Calculated properties

orthorhombic Mn₂Fe₃Ni₇ intermetallic (F222), Pt-on-Ni substitution (Pt_Ni) (site 3 of 5), 7.14% Pt doping by PBEsol → average DOS within approximately ±0.4 eV of the Fermi level 1.154 states/eV per atom, spin polarization near the Fermi level -15.46 %, total spin moment per cell 36.09 μ_B, largest on-site spin moment 2.912 μ_B
SnPt3S8 (P2/m) by LDA → calculated direct gap Eg,dir 1.243 eV